Calculated properties

Ca3YLu2Rh6 (space group Cmmm) by PBEsol => formation energy -0.6 eV per atom
Pt5Tl (space group Cmmm) by GAM => formation energy 0.0 eV per atom